DFT results

Compound  Symmetry  Functional  Remark  Result
Rb5LiO2Se  P4/mmm, #123  r2SCAN+rVV10  -  energy above the convex hull 34 meV atom⁻¹; cohesive energy per atom 2.87 eV atom⁻¹; ρ 3.30 g/cm3
NbFe4Au  F-43m, #216  r2SCAN  -  EFG tensor eigenvalue Vzz for Nb 0.00 ×10²¹ V/m²; EFG tensor eigenvalue Vzz for Fe -7.79 ×10²¹ V/m²; EFG asymmetry (Fe) 0.00; EFG tensor eigenvalue Vzz for Au 0.00 ×10²¹ V/m²
Ca3Pd2Au4  C2/m, #12  r2SCAN  -  minimum Au–Au interatomic distance 2.70 Å; shortest Pd–Au bond length 2.72 Å; shortest Ca–Au bond length 2.98 Å
CeNi  Cmcm, #63  r2SCAN  metallic, and in good metals electrons carry most of the heat  B/G 3.85; longitudinal acoustic velocity 3.03 km/s; shear wave velocity 1.33 km/s; mean sound speed 1.50 km/s; TD 164 K; minimal lattice thermal conductivity (k_min) 0.42 W/m·K